r2SCAN predicts that Y₃Sc₂Mg₃ (Immm) has a mean Bader effective charge QB of Y of 0.76 e, a mean Bader effective charge QB of Sc of 0.39 e and a mean Bader effective charge QB of Mg of -1.02 e. r2SCAN predicts that Pr(SO4)(OH) (P21/c) has a C44 of 33.6 GPa, a C55 of 61.0 GPa, a C66 of 33.6 GPa, a C15 of -1.8 GPa, a C25 of 5.0 GPa and a C35 of -6.5 GPa. r2SCAN predicts that LaIrAl₅ (P4/mmm) has a C11 of 207 GPa, a C12 of 38.5 GPa, a C13 of 43.4 GPa, a C33 of 201 GPa, a C44 of 68.8 GPa and a C66 of 56.6 GPa. r2SCAN predicts that Mg3Pt2In (Fd-3m) (remark: metallic, and in good metals electrons carry most of the heat) has a bulk/shear modulus ratio of 2.83, a longitudinal sound velocity vL of 4.04 km/s, a shear wave velocity of 1.98 km/s, an average sound velocity of 2.22 km/s, a TD of 248 K and a minimal lattice thermal conductivity (k_min) of 0.63 W m-1 K-1. r2SCAN predicts that Y₈BSe₃S₄ (R3̄m) has a reflectance dip wavelength of 400 nm and a reflectivity at the dip wavelength of 14 %. r2SCAN predicts that LuHS (P-6m2) has a ΔHf of -1.70 eV per atom. r²SCAN+rVV10 predicts that Na₃SbSe₃ (P2₁3) has a bulk modulus of 24 GPa. r2SCAN gives LaZn₇Al₅ (Imm2) a hyperbolic bandwidth of 0.00 eV and an average interband contribution to Im(ε) in the 800–2500 nm range of 72.